{"formula": "Al-substituted rutile TiO2 (16-f.u. supercell, 2 Al_Ti, 1 oxygen vacancy)", "case": "most energetically favorable configuration examined, (100) film with -1% biaxial misfit strain, symmetry Cm", "xc": "r²SCAN+rVV10", "remark": "not checked against measurements; the rutile cell can't hold a distortion that may lower it", "proportion of the valence band edge derived from oxygen states": 0.97, "CBM Ti fraction": 0.95, "CBM O fraction": 0.05}
{"formula": "the aqueous equilibrium [La(H2O)9]³⁺ + HPO4²⁻ ⇌ [La(HPO4)(H2O)8]⁺ + H2O", "case": "ligand, in any protonation state: phosphate", "xc": "LC-ωPBE-D3(BJ)/SMD//B3LYP-D4 with no outer waters", "remark": "the same calculation in ωB97M-V/SMD missed its lab check; the method's mean absolute error on like measurements is 8.8 log units", "decadic logarithm of the complexation constant at 25 °C": 11.1}
{"formula": "amorphous SiO2 with a surface OH density of 4.1 nm⁻²", "case": "band of the O-H stretch of hydrogen-bonded OH bonded to Si (the lower in wavenumber of 2 such; one mode per cell) at the reacting site after the step O-H* + SiMe3Cl → O-SiMe3* + HCl, computational cell 1.5 nm² in area", "xc": "r²SCAN+rVV10", "remark": "one small patch, and a learned potential made the glass; the product may have lower forms", "mean internuclear distance r of the bonds taking part in the stretch [Å]": 0.979, "Cartesian interatomic force constant along the bond [eV/Å²]": 40.7, "H···O hydrogen-bond length [Å]": 1.68}
{"formula": "CeO2", "sg": "Fm-3m", "case": "fluorite-type structure, in tension along [111], other stresses relaxed", "xc": "DFT-r2SCAN", "transverse strain along [1-10] at 15% tensile strain [%]": -3.8, "transverse strain along [1-10] at 17.5% tensile strain [%]": -4.1, "transverse strain along [1-10] at 20% tensile strain [%]": -4.4}